Calculated properties

Compound & Symmetry & Functional & Result \\
\hline
schuetteite (basic mercuric sulfate) & P31, no. 144 & r²SCAN+rVV10 & E_exf per unit area 40.0 meV Å⁻² \\
trigonal Ir2PtBi2Te4 & P-3m1, no. 164 & r²SCAN+rVV10 & E_exf per unit area 50.7 meV Å⁻²; E_exf (no vdW term) 27.7 meV Å⁻² \\